First-principles data

Ce-doped polar orthorhombic Hf0.5Zr0.5O2 (Pca2₁) with Ce on 12.5% of cation sites, (111) film, -2% biaxial strain, Hf14Zr14Ce4O64 SQS cell, homogeneous polarization switching via the tetragonal phase by r2SCAN+rVV10 → saddle-point volume per cation site 34.02 Å³, calculated E_gap (at the transition state) 2.55 eV
planar-constrained hexagonal h-AlN doped with Hf on 6.25% of cation sites and charge-balanced by 2.08% cation vacancies, Al44Hf3N48 SQS supercell, one configuration, coherent with wurtzite (0001) at -2% biaxial strain by r2SCAN+rVV10 → volume per cation 18.93 Å³, lattice constant ratio (c/a) 1.503, in-plane film stress, averaged over the two in-plane directions (tensile > 0) -42.8 GPa
rock salt ZnO with Na on 16.7% of the cation sites and Ga on 16.7% of the cation sites, stress-free, one quasi-random Zn32Na8Ga8O48 cell by r2SCAN+rVV10 → volume per cation 19.51 Å³
HfO2 (polar orthorhombic, No. 29) doped with Y and Mo on 6.25% and 3.12% of the cation sites respectively, zero stress, single Hf29Y2MoO64 SQS, lowest-energy unconstrained switching path found, 32 f.u. reversed by r2SCAN+rVV10 → saddle-point volume per cation site 33.62 Å³, calculated E_gap (at the transition state) 2.67 eV
layered hexagonal GaN doped with 4.17 cat% Fe, held flat, stress-free, Ga46Fe2N48 SQS supercell, one configuration by r2SCAN+rVV10 → volume per cation 22.21 Å³, lattice constant ratio (c/a) 1.419, net spin moment per supercell from a spin-parallel start 10 μB
wurtzite AlN with Zn on 16.7% of the cation sites and Si on 16.7% of the cation sites, (0001) film at +1% biaxial strain, one quasi-random Al32Zn8Si8N48 cell, uniform polarization reversal through the layered hexagonal structure by r2SCAN+rVV10 → saddle-point volume per cation site 19.06 Å³, c/a at the transition state 1.437, calculated E_gap (at the transition state) 2.96 eV
substoichiometric antipolar Pbca Hf0.5Zr0.5O2 missing 1.56% of its oxygen atoms, with the vacancies uncompensated, epitaxially strained to the (111) plane of the polar phase at 0% biaxial strain, in its own lowest-energy orientation, single Hf16Zr16O63 SQS by r2SCAN+rVV10 → volume per cation 33.29 Å³, in-plane film stress, averaged over the two in-plane directions (tensile > 0) 1.0 GPa
Mg-substituted wurtzite ZnS (33.3% cation-site substitution), zero stress, single Zn32Mg16S48 SQS, lowest-energy unconstrained switching path found, 48 f.u. reversed by r2SCAN+rVV10 → saddle-point volume per cation site 41.67 Å³, c/a at the transition state 1.629, calculated E_gap (at the transition state) 2.97 eV
Ca-Ti co-doped wurtzite AlN with 16.7% Ca and 16.7% Ti on the cation sites, +3% biaxially strained (0001) film, disorder represented by a single Al32Ca8Ti8N48 SQS, concerted polarization flip through the flat-layered hexagonal structure by r2SCAN+rVV10 → saddle-point volume per cation site 21.42 Å³, c/a at the transition state 1.319, calculated E_gap (at the transition state) 0.69 eV
ZrO2 (polar orthorhombic, No. 29) doped with Ge and Sn on 6.25% and 6.25% of the cation sites respectively, stress-free, Zr28Ge2Sn2O64 SQS supercell, one configuration by r2SCAN+rVV10 → volume per cation 33.96 Å³, ⟨δ_polar⟩ of the anions from fluorite sites 0.204 Å
HfO2 (polar orthorhombic Pca2₁) doped with Y on 6.25% of the cation sublattice and charge-balanced by vacancies on 1.56% of O sites, (111) film, εxx = εyy = -3%, single SQS cell (Hf30Y2O63), lowest unconstrained switching pathway found, 32 f.u. switched by r2SCAN+rVV10 (remark: the saddle is unconfirmed) → saddle-point volume per cation site 32.78 Å³, calculated E_gap (at the transition state) 4.53 eV
orthorhombic ZrO2 (space group Pbca, antipolar), coherent with the (101) plane of the polar phase at +1% biaxial strain, in its own most stable orientation by r2SCAN+rVV10 → volume per cation 34.10 Å³, in-plane film stress, averaged over the two in-plane directions (tensile > 0) 4.4 GPa
polar orthorhombic (Pca21) Hf0.5Zr0.5O2 with Ti on 12.5% of the cation sites, (001) film at -2% biaxial strain, one quasi-random Hf14Zr14Ti4O64 cell, uniform polarization reversal with oxygen crossing the cation planes, through Pbcm by r2SCAN+rVV10 → saddle-point volume per cation site 31.78 Å³, calculated E_gap (at the transition state) 3.44 eV
hexagonal wurtzite Al0.75Sc0.25N with a cation-site Ca fraction of 4.17% and an anion-site O fraction of 4.17%, zero stress, single Al34Sc12Ca2N46O2 SQS, lowest-energy unconstrained switching path found, 48 f.u. reversed by r2SCAN+rVV10 → saddle-point volume per cation site 23.08 Å³, c/a at the transition state 1.523, calculated E_gap (at the transition state) 3.29 eV
Mg-Zr co-doped wurtzite AlN with 16.7% Mg and 16.7% Zr on the cation sites, (0001) film, εxx = εyy = +1%, single SQS cell (Al32Mg8Zr8N48), lowest unconstrained switching pathway found, 48 f.u. switched by r2SCAN+rVV10 → saddle-point volume per cation site 23.24 Å³, c/a at the transition state 1.527, calculated E_gap (at the transition state) 2.16 eV
Sr-Hf co-doped wurtzite AlN with 12.5% Sr and 12.5% Hf on the cation sites, 0 GPa, one Al36Sr6Hf6N48 quasirandom supercell, spatially uniform +P to −P switching through P6_3/mmc by r2SCAN+rVV10 → saddle-point volume per cation site 22.89 Å³, c/a at the transition state 1.269, calculated E_gap (at the transition state) 1.98 eV
Ca-substituted wurtzite ZnO (8.33% cation-site substitution), (0001) film, εxx = εyy = +3%, single SQS cell (Zn44Ca4O48), lowest unconstrained switching pathway found, 48 f.u. switched by r2SCAN+rVV10 → saddle-point volume per cation site 24.59 Å³, c/a at the transition state 1.485, calculated E_gap (at the transition state) 1.49 eV
Be-Zr co-doped wurtzite GaN with 4.17% Be and 4.17% Zr on the cation sites, 0 GPa, one Ga44Be2Zr2N48 quasirandom supercell, spatially uniform +P to −P switching through P6_3/mmc by r2SCAN+rVV10 → saddle-point volume per cation site 22.30 Å³, c/a at the transition state 1.435, calculated E_gap (at the transition state) 1.89 eV
orthorhombic Pca2₁ Hf0.5Zr0.5O2, (011) film, εxx = εyy = 0%, single SQS cell (Hf16Zr16O64), lowest unconstrained switching pathway found, 32 f.u. switched by r2SCAN+rVV10 → saddle-point volume per cation site 33.36 Å³, calculated E_gap (at the transition state) 4.62 eV
Be-substituted wurtzite ZnO (8.33% cation-site substitution), (0001) film, εxx = εyy = 0%, single SQS cell (Zn44Be4O48), lowest unconstrained switching pathway found, 48 f.u. switched by r2SCAN+rVV10 → saddle-point volume per cation site 22.80 Å³, c/a at the transition state 1.640, calculated E_gap (at the transition state) 1.44 eV
(Mg, Ta)-codoped t-ZrO2 (P42/nmc) with dopants on 6.25% and 12.5% of cation sites, respectively, stress-free, Zr26Ta4Mg2O64 SQS supercell, one configuration by r2SCAN+rVV10 → volume per cation 33.29 Å³
HfO2 (polar orthorhombic Pca2₁) doped with Sc on 12.5% of the cation sublattice and charge-balanced by vacancies on 3.12% of O sites, -2% biaxially strained (111) film, disorder represented by a single Hf28Sc4O62 SQS, concerted polarization flip via Pbcm as the oxygens pass between cations from one side of their plane to the other by r2SCAN+rVV10 (remark: includes an atom's hop to another site) → saddle-point volume per cation site 31.82 Å³, calculated E_gap (at the transition state) 3.89 eV
antipolar orthorhombic (Pbca) ZrO2 doped with 6.25 cat.% Tm, charge-compensated by oxygen vacancies on 1.56% of the O sites, stress-free, Zr30Tm2O63 SQS supercell, one configuration by r2SCAN+rVV10 → volume per cation 33.96 Å³
lithium and indium co-doped ZnO, rocksalt phase, at 16.7% and 16.7% of the cation sites, respectively, stress-free, Zn32Li8In8O48 SQS supercell, one configuration by r2SCAN+rVV10 → volume per cation 19.92 Å³
charge-compensated Tm-doped tetragonal HfO2 (P42/nmc) with Tm on 6.25% of cation sites and vacancies on 1.56% of O sites, stress-free, Hf30Tm2O63 SQS supercell, one configuration by r2SCAN+rVV10 → volume per cation 33.03 Å³
ZrO2 (polar orthorhombic, Pca2_1) with Sc on 6.25% of cation sites and O-site vacancies of which 1.56% of O sites are compensating and 3.12% uncompensated, zero stress, single Zr30Sc2O61 SQS, homogeneous polarization switching via the tetragonal phase by r2SCAN+rVV10 → saddle-point volume per cation site 33.76 Å³, calculated E_gap (at the transition state) 1.35 eV
(Al, Mo)-codoped t-Hf0.5Zr0.5O2 (P42/nmc) with dopants on 12.5% and 6.25% of cation sites, respectively, stress-free, Hf13Zr13Al4Mo2O64 SQS supercell, one configuration by r2SCAN+rVV10 (remark: the tetragonal cell is distorted, and is tetragonal only on average) → volume per cation 32.95 Å³
ZrO2 (polar orthorhombic, No. 29) doped with Ca and W on 6.25% and 6.25% of the cation sites respectively, zero stress, single Zr28Ca2W2O64 SQS cell, homogeneous polarization switching with polar and spacer layers interchanged by r2SCAN+rVV10 → saddle-point volume per cation site 34.22 Å³, calculated E_gap (at the transition state) 3.02 eV
Zn-Ti co-doped wurtzite AlN with 8.33% Zn and 8.33% Ti on the cation sites, (0001) film, εxx = εyy = +3%, single SQS cell (Al40Zn4Ti4N48), lowest unconstrained switching pathway found, 48 f.u. switched by r2SCAN+rVV10 → saddle-point volume per cation site 22.15 Å³, c/a at the transition state 1.516, calculated E_gap (at the transition state) 1.91 eV
Pca2₁ HfO2:N (3.12% anion-site substitution, 1.56% of O sites vacant for charge compensation), (111) orientation, +2% equibiaxial strain, Hf32O61N2 simulation cell, homogeneous P reversal via Pbcm, O traversing the metal-ion planes by r2SCAN+rVV10 → saddle-point volume per cation site 33.47 Å³, calculated E_gap (at the transition state) 3.62 eV
ZrO2 (polar orthorhombic, No. 29) doped with Y and V on 6.25% and 6.25% of the cation sites respectively, stress-free, Zr28Y2V2O64 SQS supercell, one configuration by r2SCAN+rVV10 → volume per cation 34.27 Å³, ⟨δ_polar⟩ of the anions from fluorite sites 0.217 Å
antipolar orthorhombic (Pbca) ZrO2 with Ti on 12.5% of the cation sites, clamped to the polar phase's (111) plane at -2% biaxial strain, in its own lowest orientation, one quasi-random Zr28Ti4O64 cell by r2SCAN+rVV10 → volume per cation 32.31 Å³, in-plane film stress, averaged over the two in-plane directions (tensile > 0) -6.7 GPa